Simulation summary

Q: What does RPBE on r²SCAN geometries give for one impact of a neutral 25 eV Ar atom on initially clean buckled-dimer Si(100)-p(2×2) with 10.2 Cl atoms added per nm² (incident along the normal, aimed at a point 0.1 Å from the middle of the widest gap between the top atoms, on a line that passes 0.29 Å from Cl 1.1 Å below the top and 0.60 Å from Si 3.0 Å below the top, slab at 0 K) (remark: not checked against measurements; one trajectory, not a mean)?
A: The lasting energy change (of the relaxed slab and whatever left it, at rest, over the untouched slab and the free projectile) is 4.27 eV.

Task: estimate the r2SCAN result for one impact of a neutral 25 eV Ar atom on rearranged form of amorphous SiO2 with F (incident along the normal, aimed at a point 0.1 Å from the middle of the widest gap between the top atoms, on a line that passes 1.84 Å from F 0.5 Å below the top and 1.56 Å from O 1.2 Å below the top, slab at 0 K) (remark: not checked against measurements; one trajectory, not a mean; a learned potential made the glass).
Answer: lasting energy change (of the relaxed slab and whatever left it, at rest, over the untouched slab and the free projectile) 4.83 eV

Task: estimate the PBEsol on r²SCAN geometries result for one impact of a neutral 35 eV Ar atom on clean (-111) surface of monoclinic HfO$_2$ (incident along the normal, aimed at a point 0.1 Å from the middle of the widest gap between the top atoms, on a line that passes 0.30 Å from O 2.0 Å below the top and 1.78 Å from Hf 1.5 Å below the top, slab at 0 K) (remark: not checked against measurements; one trajectory, not a mean).
Answer: lasting energy change (of the relaxed slab and whatever left it, at rest, over the untouched slab and the free projectile) 2.49 eV

Task: estimate the r²SCAN+rVV10 on r²SCAN geometries result for one impact of a neutral 25 eV Ar atom on rearranged amorphous Si$_3$N$_4$ with F and NH (incident along the normal, aimed at a point 0.1 Å from the highest Si atom, on a line that passes 0.69 Å from F 0.6 Å above the top and 0.10 Å from Si 0.8 Å below the top, slab at 0 K) (remark: not checked against measurements; one trajectory, not a mean; a learned potential made the glass).
Answer: lasting energy change (of the relaxed slab and whatever left it, at rest, over the untouched slab and the free projectile) 3.60 eV

Q: What does RPBE on r²SCAN geometries give for one impact of a neutral 15 eV He atom on clean (100) surface of tungsten (incident along the normal, on a line that passes 1.45 Å from W at the top and 1.35 Å from W 1.5 Å below the top, slab at 0 K) (remark: not checked against measurements; one trajectory, not a mean)?
A: The lasting energy change (of the relaxed slab holding the He and whatever left it, at rest, over the untouched slab and the free projectile) is 6.45 eV.